crystal; symmetry; system; method; remark; substitution energy [eV]
Ga₇AlTe₂Se₆; P3m1; In substituting for Ga (site 3 of 7), 1-in-28 replacement; r²SCAN+D3(BJ); -; 0.10
SrMgTiPt₂; I4̄m2; Ca substituting for Mg, 1-in-5 replacement; PET-MAD-S 1.6 (machine-learned potential); -; 0.83
Ti₃RuPd₄; P4/mmm; Au substituting for Pd (next to 8 Pd, 1 Ru and 5 Ti), 1-in-16 replacement; PET-OMAD-S (machine-learned potential); -; 0.23
SrCaAuN; P21/m; Pb substituting for Ca, 1 in 8; r²SCAN+rVV10; doubtful; 1.69
MnAl₁₂; Im3̄; Nb substituting for Mn, 1-in-4 replacement; r2SCAN meta-GGA; -; -0.13
L12 titanium trialuminide; Pm3̄m; Mg substituting for Al, 1-in-24 replacement; DFT-LDA; doubtful: it includes the strain energy of another functional's geometry; 0.52
V₅W₄; P3̄m1; Nb substituting for W (next to 8 V), 1-in-16 replacement; r2SCAN meta-GGA; -; 0.36
In5AsSb4; I-4; Sn substituting for Sb, 1 in 12; HSE06 hybrid DFT; doubtful; 1.19
rhombohedral bismuth(III) selenide; -; Lu substituting for Bi, 1-in-14 replacement; r²SCAN+D3(BJ); -; -4.04
wurtzite GaAs; P63mc; Pd substituting for Ga, 1 in 18; SevenNet-l3i5 (machine-learned potential); -; 1.11
CaNi₂Ga; C2/m; Ti substituting for Ca (20-fold site), 1-in-9 replacement; r2SCAN meta-GGA; -; 1.05
InAl₄BAs₆; P3m1; Sn substituting for In, 1-in-4 replacement; DFT (PBEsol); doubtful: it includes the strain energy of another functional's geometry; 0.79